First-principles data

Compound & Space group & Case & Theory & Remark & Result \\
\hline
LiNb$_{13}$O$_{33}$ & C2/m & - & DFT (r2SCAN) & has imaginary modes; without LO-TO splitting & highest phonon wavenumber at q = 0 (without LO–TO splitting) 1012 1/cm \\
MgMnSiO$_5$ & P$\bar{1}$ & - & r2SCAN+U & without LO-TO splitting & highest phonon wavenumber at q = 0 (without LO–TO splitting) 971 1/cm \\
SrNiCoF6 & P-31c & - & r2SCAN+U & - & root-mean-square displacement of strontium along the c axis at 298 K 0.083 Å; rms vibrational amplitude of strontium in a direction perpendicular to c at 298 K 0.101 Å; root-mean-square displacement of nickel along the c axis at 298 K 0.103 Å; rms vibrational amplitude of nickel in a direction perpendicular to c at 298 K 0.086 Å; root-mean-square displacement of cobalt along the c axis at 298 K 0.110 Å; rms vibrational amplitude of cobalt in a direction perpendicular to c at 298 K 0.087 Å \\
HgGa$_4$As$_4$Se & R3m & - & r2SCAN+rVV10 & - & linear strain along a (%) per 1% increase in volume 0.36; linear strain along c (%) per 1% increase in volume 0.28 \\
Co(NH3)2Cl2 & C2/m & - & r2SCAN+U+rVV10 & - & average phonon frequency of the Co atoms 161 1/cm; average phonon frequency of the N atoms 567 1/cm; average phonon frequency of the H atoms 1703 1/cm; average phonon frequency of the Cl atoms 155 1/cm \\
LaAs$_2$ & P2$_1$/c & - & r2SCAN + SOC & The undoped crystal's own electrons and holes change the coefficient by 10 μV/K or more up to 10¹⁸ per cm³ at 300 K, up to 10¹⁹ at 600 K and up to 10²⁰ at 900 K, and the second set's often at heavier doping and lower temperature too. Those values, of which some even have their sign reversed, hang on the gap, and on giving electrons and holes the same relaxation time. r2SCAN usually makes a gap too narrow. HSE06 gives these bands a gap of 0.37 eV & Seebeck coefficient S (undoped, DOS scattering, 300 K) -21 μV/K; Seebeck coefficient S (undoped, DOS scattering, 600 K) -54 μV/K; Seebeck coefficient S (undoped, DOS scattering, 900 K) -68 μV/K \\
beta-KSiH$_3$ & - & - & DFT (r2SCAN) & - & linear strain along a (%) per 1% increase in volume 0.28; per cent change in b-axis length for a unit-cell volume change of 1 per cent 0.41; linear strain along c (%) per 1% increase in volume 0.31 \\
GaZrSbO$_6$ & P4$_2$nm & at a temperature of 600 K & DFT (r2SCAN) & - & κ$_{lat}$ 5.3 W/m-K; κ$_L$ (isotopically pure) 5.4 W/m-K; lattice thermal conductivity κ$_L$ for 100 nm grains 4.2 W/m-K; phononic thermal diffusivity 1.6 mm²/s; ρc_v 3.31 MJ/(m³ K); anharmonic phonon linewidth as a percentage of phonon frequency (weighted by heat capacity) 4.0 \\